Task: estimate the r2SCAN+rVV10 result for BF<sub>3</sub> on aminated m-HfO<sub>2</sub>(001) (3.8 bridging NH<sub>2</sub> and 3.8 bridging OH per nm²) (coverage 0.95 per nm², intact) (remark: the surface is metastable, as it has a lower form).
Answer: surface deformation energy 0.76 eV, adsorbate preparation energy 2.05 eV, interaction energy of the deformed adsorbate and surface -4.52 eV, nonlocal dispersion contribution to the adsorption energy -0.26 eV, ΔZPVE upon adsorption 0.03 eV and largest harmonic wavenumber of the adsorbed species 1177 1/cm

Task: estimate the r2SCAN+rVV10 result for GeH<sub>4</sub> on 1 ML CH<sub>3</sub>-capped Si(111) (one CH<sub>3</sub> atop each top Si) (coverage 0.87 per nm², intact).
Answer: surface deformation energy 0.00 eV, adsorbate preparation energy 0.00 eV, interaction energy of the deformed adsorbate and surface -0.15 eV, nonlocal dispersion contribution to the adsorption energy -0.10 eV, ΔZPVE upon adsorption 0.02 eV and largest harmonic wavenumber of the adsorbed species 2170 1/cm

Q: What does r2SCAN+rVV10 give for Hf(NMe2)4 adsorbed on bare tetragonal SrTiO3(001), SrO-ended (coverage 0.83 per nm², intact) (remark: the real surface's reconstruction is left out)?
A: The surface deformation energy is 0.92 eV, the adsorbate preparation energy is 3.10 eV, the interaction energy of the deformed adsorbate and surface is -6.97 eV and the nonlocal dispersion contribution to the adsorption energy is -0.94 eV.

Q: What does r2SCAN+rVV10 give for InMe3 adsorbed on bare Ag(111) (coverage 0.87 per nm², intact)?
A: The surface deformation energy is 0.01 eV, the adsorbate preparation energy is 0.26 eV, the interaction energy of the deformed adsorbate and surface is -1.32 eV and the nonlocal dispersion contribution to the adsorption energy is -0.52 eV.

Task: estimate the r2SCAN+rVV10 result for TaF5 adsorbed on bare monoclinic ZrO2(-111) (coverage 0.75 per nm², intact).
Answer: surface deformation energy 1.46 eV, adsorbate preparation energy 2.09 eV, interaction energy of the deformed adsorbate and surface -7.02 eV, nonlocal dispersion contribution to the adsorption energy -0.40 eV, ΔZPVE upon adsorption 0.03 eV and largest harmonic wavenumber of the adsorbed species 796 1/cm

Q: What does r2SCAN+rVV10 give for WCl<sub>5</sub> on hydroxylated β-Ga<sub>2</sub>O<sub>3</sub>(010) with 5.8 μ1-OH and 5.8 bridging OH per nm² (coverage 0.73 per nm², intact) (remark: a bond of the surface opens)?
A: The surface deformation energy is 5.36 eV, the adsorbate preparation energy is 2.07 eV, the interaction energy of the deformed adsorbate and surface is -10.07 eV, the nonlocal dispersion contribution to the adsorption energy is -0.64 eV, the ΔZPVE upon adsorption is 0.03 eV and the largest harmonic wavenumber of the adsorbed species is 371 1/cm.

Q: What does r2SCAN+rVV10 give for ZrCp(NMe2)3 adsorbed on bare GaN(10-10) (coverage 0.55 per nm², intact) (remark: partly dissociated, with a bond stretched by over 18%)?
A: The surface deformation energy is 0.92 eV, the adsorbate preparation energy is 3.59 eV, the interaction energy of the deformed adsorbate and surface is -8.36 eV and the nonlocal dispersion contribution to the adsorption energy is -1.07 eV.

Q: What does r2SCAN+rVV10 give for SiH3(NMe2) adsorbed on 4H-SiC(000-1), with one H on each top C atom (coverage 1.02 per nm², intact)?
A: The surface deformation energy is 0.00 eV, the adsorbate preparation energy is 0.00 eV, the interaction energy of the deformed adsorbate and surface is -0.39 eV and the nonlocal dispersion contribution to the adsorption energy is -0.29 eV.

Task: estimate the r2SCAN+rVV10 result for BF<sub>3</sub> on Si<sub>0.5</sub>Ge<sub>0.5</sub>(100) where every dimer has OH on its Si atom and H on its Ge atom, these alternating sides along the row (coverage 0.82 per nm², intact) (remark: one random arrangement of the alloy).
Answer: surface deformation energy 0.24 eV, adsorbate preparation energy 1.05 eV, interaction energy of the deformed adsorbate and surface -2.17 eV, nonlocal dispersion contribution to the adsorption energy -0.21 eV, ΔZPVE upon adsorption 0.02 eV and largest harmonic wavenumber of the adsorbed species 1255 1/cm